[PBEsol] BaSi2 (barium silicide) (P4_332): enthalpy of formation = -0.41 eV atom⁻¹; vs experimental value: BaSi2 (Pnma): formation enthalpy -36.6 kcal/mol, or -0.529 eV/atom (298 K)